First-principles data

Task: estimate the DFT (r2SCAN) result for the SiGe(110)–NbN interface.
Answer: specific interfacial energy 1.22 J/m^2

Q: What does DFT (r2SCAN) give for CuPt2Pd (P4/mmm)?
A: The universal anisotropy index A^U is 1.1.